First-principles data

## bare a-Al<sub>2</sub>O<sub>3</sub>, reaction Ru(dmbd)(CO)3 → RuC9H10O3* (in which its C bonds to the surface's O; Ru(dmbd)(CO)3 = tricarbonyl(2,3-dimethylbutadiene)ruthenium), 10 Pa gas pressure, 1.11 nm² cell
transition-state theory on rev-vdW-DF2//r2SCAN+rVV10 results
remark: this method missed its lab check on sticking probabilities; one patch of a glass that a learned potential made
Arrhenius E<sub>a</sub> of the reaction from the adsorbed state at 250 °C: 0.47 eV
log k (base 10, k in s⁻¹) for the surface reaction from the adsorbed state at 250 °C: 8.5
log10 of the backward rate constant (s⁻¹) at 250 °C: 8.8
log10(forward TOF / s⁻¹) at 250 °C, without the back reaction: 2.4

## clean TiN(100) surface, reaction MoCl5 → MoCl4* + Cl* at a full inhibitor layer of methanesulfonic acid (bound by MeSO3H → CH3SO3* + ½ H2; 5.6 per nm²), less one molecule per cell,, 10 Pa gas pressure, 1.78 nm² cell
transition-state theory on optB88-vdW//r2SCAN+rVV10 results
remark: not checked against measurements; each molecule is taken to wait as the bound ion; from a constrained structure, not a true saddle; the adsorbed precursor is ionized, so this holds only at about one per cell; with estimated vibrations
Arrhenius E<sub>a</sub> of the reaction from the adsorbed state at 400 °C: 0.47 eV
log k (base 10, k in s⁻¹) for the surface reaction from the adsorbed state at 400 °C: 7.3
log10(forward TOF / s⁻¹) at 400 °C, without the back reaction: 3.8

## clean (110) facet of Cu, reaction Ru(tmm)(CO)3 → Ru(CO)3* + tmm* (Ru(tmm)(CO)3 = tricarbonyl(trimethylenemethane)ruthenium), 10 Pa gas pressure, 1.08 nm² cell
transition-state theory on optB88-vdW//r2SCAN+rVV10 results
remark: r2SCAN+rVV10 missed its lab check on sticking probabilities; a higher saddle may lie on the way; crowded by its periodic images; the adsorbed molecule has a nearly broken bond
Arrhenius E<sub>a</sub> of the reaction from the adsorbed state at 250 °C: 0.28 eV
log k (base 10, k in s⁻¹) for the surface reaction from the adsorbed state at 250 °C: 11.0
log10(forward TOF / s⁻¹) at 250 °C, without the back reaction: 4.2

## W(110)-(2×1)-O (0.5 ML, threefold hollow sites), reaction MoO2Cl2 → MoO2Cl* + Cl*, 10 Pa gas pressure, 1.13 nm² cell
transition-state theory on rev-vdW-DF2//r2SCAN+rVV10 results
remark: this method missed its lab check on sticking probabilities; a bond of the adsorbed molecule is much longer than in the gas; a lower path may exist; a structure isn't fully relaxed; other bonds change too
Arrhenius E<sub>a</sub> of the reaction from the adsorbed state at 250 °C: 0.32 eV
log k (base 10, k in s⁻¹) for the surface reaction from the adsorbed state at 250 °C: 10.3
log10(forward TOF / s⁻¹) at 250 °C, without the back reaction: 4.2

## methyl-terminated amorphous SiO<sub>2</sub> with residual OH (2.8 Si-CH<sub>3</sub> and 1.4 OH per nm²), a model of SiOCH, reaction O-H* + TiI4 → O-TiI3* + HI at a full inhibitor layer of (dimethylamino)trimethylsilane (bound by SiMe3(NMe2) + H* → SiC3H9* + C2H7N; 0.7 per nm²), 10 Pa gas pressure, 1.45 nm² cell
transition-state theory on r2SCAN+rVV10 results
remark: not checked against measurements; one patch of a glass that a learned potential made; the slab may have a lower form; with estimated vibrations
Arrhenius E<sub>a</sub> of the reaction from the adsorbed state at 400 °C: 0.95 eV
log10 of the pre-exponential factor for the reaction from the adsorbed state in s⁻¹ at 400 °C: 13.3
log k (base 10, k in s⁻¹) for the surface reaction from the adsorbed state at 400 °C: 6.2
log10 of the backward rate constant (s⁻¹) at 400 °C: 9.0
Arrhenius activation energy for product desorption into the gas phase at 400 °C: 0.25 eV
log10 of the frequency factor for desorption of the gaseous product in s⁻¹ at 400 °C: 14.1

## clean (0001) facet of Ru, reaction Ru(EtCp)2 → C14H17Ru* + H* (by C-H scission; Ru(EtCp)2 = bis(ethylcyclopentadienyl)ruthenium) at a full inhibitor layer of p-toluidine (bound by toluidine → C7H8N* + ½ H2; 1.9 per nm²), 10 Pa gas pressure, 1.57 nm² cell
transition-state theory on optB88-vdW//r2SCAN+rVV10 results
remark: not checked against measurements; with estimated vibrations
Arrhenius E<sub>a</sub> of the reaction from the adsorbed state at 250 °C: 1.59 eV
log k (base 10, k in s⁻¹) for the surface reaction from the adsorbed state at 250 °C: -2.5
log10 of the backward rate constant (s⁻¹) at 250 °C: 8.5
log10 of the probability of reaction per gas-surface collision at 250 °C: -12.0

## clean TiC(100) surface, reaction MoOCl4 → MoOCl3* + Cl*, 10 Pa gas pressure, 1.21 nm² cell
transition-state theory on r2SCAN+rVV10 results
remark: this method missed its lab check on sticking probabilities
Arrhenius E<sub>a</sub> of the reaction from the adsorbed state at 250 °C: 0.66 eV
log10 of the pre-exponential factor for the reaction from the adsorbed state in s⁻¹ at 250 °C: 12.9
log k (base 10, k in s⁻¹) for the surface reaction from the adsorbed state at 250 °C: 6.5
log10 of the backward rate constant (s⁻¹) at 250 °C: 4.9
log10(forward TOF / s⁻¹) at 250 °C, without the back reaction: 4.2

## NH<sub>2</sub>/NH-terminated amorphous Si<sub>3</sub>N<sub>4</sub> (4.3 NH<sub>2</sub>/nm², 4.3 NH/nm²), reaction [C8H17O3P]H* + MoO2Cl2 → [C8H17O3P]MoO2Cl* + HCl at a full inhibitor layer of octylphosphonic acid (bound by OctPO3H2 + NH2* → PC8H18O3* + NH3; 4.3 per nm²), less one molecule per cell,, 10 Pa gas pressure, 1.16 nm² cell
transition-state theory on rev-vdW-DF2//r2SCAN+rVV10 results
remark: not checked against measurements; an unconfirmed saddle; its edge-sharing tetrahedra may be unusually reactive; one patch of a glass that a learned potential made; the reference layer relaxed to a lower form; the slab has a lower form; with estimated vibrations
Arrhenius E<sub>a</sub> of the reaction from the adsorbed state at 400 °C: 0.56 eV
log k (base 10, k in s⁻¹) for the surface reaction from the adsorbed state at 400 °C: 7.5
log10 of the probability of reaction per gas-surface collision at 400 °C: -6.7